First-principles data

Crystal  Space group  Functional  Axial thermal expansivity (1/c)(dc/dT) at 300 K from an ML potential [ppm/K]
AlRhSb2O8  Imm2  a learned potential, quasi-harmonic to first order, on a structure that the potential relaxed and DFT didn't  3.0